Calculated properties

compound	symmetry	case	theory	remark	result
beta-Si3N4	P63/m	Fe on Si's site, charge 0, spin 2, about Cs symmetry, nucleus: N with 2 Si at 1.73 Å and 1 Fe at 1.83 Å, 1.83 Å from the atom with the most spin	r²SCAN on HSE06 geometries	the ground state is unsure	¹⁴N quadrupole coupling constant e²qQ/h -1.52 MHz; ∫(ρ↑ − ρ↓) dV over the atom's Voronoi cell 0.155 electrons
AlN	-	pair made of hydrogen in an interstitial position and a vacant nitrogen site, charge +1, spin 1/2, about C1 symmetry, nucleus: N with 4 Al at 1.86 to 1.89 Å, 1.86 Å from the atom with the most spin, mean of 2 alike	HSE06	this charge is never the stable one; the sign means little, as η is near 1	¹⁴N quadrupole coupling constant e²qQ/h 0.19 MHz; asymmetry parameter of the electric-field-gradient (EFG) tensor 0.91
GaN	-	pair made of a vacant nitrogen site and an arsenic-for-nitrogen substitution, charge 0, spin 1/2, about Cs symmetry, nucleus: N with 4 Ga at 1.92 to 1.97 Å, 4.7 Å from the atom with the most spin	r²SCAN on HSE06 geometries	-	¹⁴N quadrupole coupling constant e²qQ/h -0.15 MHz; ∫(ρ↑ − ρ↓) dV over the atom's Voronoi cell 0.083 electrons